Calculated properties

With r2SCAN meta-GGA, we obtain for a pair made of fluorine on the oxygen site and a missing oxygen atom (F_O–v_O) in hafnon (HfSiO4) (charge +1, atom: O with 1 Si at 1.65 Å and 2 Hf at 2.12 to 2.24 Å, 2.4 Å from the defect) a ground-state Bader charge of O of -1.49 e and an O Bader charge variation ΔQ with respect to the perfect lattice of -0.01 e.